{"formula": "amorphous InGaZnO4 of low density (5.24 g/cm³)", "case": "O atom (bonded to 3 Ga and 1 Zn at 1.84 to 2.27 Å), defect-free, quenched sample 6", "xc": "r²SCAN", "remark": "such values missed their lab check; a learned potential made the glass", "C_Q(¹⁷O) [MHz]": -2.51, "asymmetry parameter η of the electric field gradient tensor": 0.28}
{"formula": "hydroxylated bixbyite Y2O3(111) surface bearing 3.1 bridging OH/nm², after 1.0 OH/nm² were substituted by Cl", "case": "surface unit cell of 1.94 nm²", "xc": "r²SCAN+rVV10", "initial-state mean Bader charge of the surface yttrium atoms that go on to bond 1 added Cl [e]": 2.23, "⟨q_Bader⟩ after modification, surface Y coordinated by 1 added Cl [e]": 2.21, "pre-modification average Y–O back-bond distance (bonds that remain unbroken) at surface Y sites that bind 1 added Cl [Å]": 2.276, "mean bond distance from surface Y carrying 1 added Cl to its back-bonded O neighbours, intact bonds, after modification [Å]": 2.266}
{"formula": "a-Si3N4 surface at coverages of 4.3 nm⁻² for NH2 and 4.3 nm⁻² for NH", "case": "C atom (in C7H6O; bonded to 3 C) of reacted benzaldehyde (inserted into a surface Si-N bond), surface coverage 0.86 nm⁻²", "xc": "PBEsol ΔSCF on r²SCAN+rVV10 geometries", "remark": "not checked against measurements; one small patch, and a learned potential made the glass; the surface is metastable, as it has a lower form; other products may be lower", "core-level C 1s binding-energy shift (relative to C bonded to 3 C in gaseous benzaldehyde) [eV]": -1.28}
{"formula": "Mn substituting for Al at the Σ3 (111)[1-10] symmetric tilt grain boundary in CsCl-type RuAl", "case": "6.49 solute atoms per nm²", "xc": "r²SCAN + Landauer transport", "remark": "this method missed its lab check on pure metals' clean boundaries; the solute hardly binds there; the solute's site lies off the boundary plane; what a magnetic solute adds depends strongly on the functional; may not be converged", "Δγ_GB (specific resistance change from the clean GB) [fΩ m²]": 0.36, "RA [fΩ m²]": 1.86, "⟨R⟩, average electron reflection probability [%]": 72.1, "G/A (Landauer) [×10¹⁵ S/m²]": 0.3871}